DFT results

Task: estimate the RPBE result for boundary diffusion of Ti in hcp Ru along the (11-21)[1-100] symmetric tilt boundary (remark: the same calculation in r2SCAN missed its lab check).
Answer: ΔE for moving the solute from its most stable bulk Ru site to the segregation site (negative = downhill) -0.39 eV